Computed values

When Hf-site Ti in hafnium dioxide (space group Pca21, no. 29) (charge +2, spin 1, about C1 symmetry, nucleus: Hf with 7 O at 2.09 to 2.21 Å, 2.17 Å from the atom with the most spin) is calculated with HSE06 (remark: hardly checked against measurements for such a metal; a lower, rearranged state exists; the electron may be partly the host's own; the isotropic part lacks core polarization), the ¹⁷⁷Hf HFC principal value Aii (lowest in magnitude) is -9.22 MHz, the hafnium-177 hyperfine interaction tensor eigenvalue with the middle absolute value is -9.60 MHz and the hafnium-177 hyperfine interaction tensor eigenvalue farthest from zero is -10.6 MHz.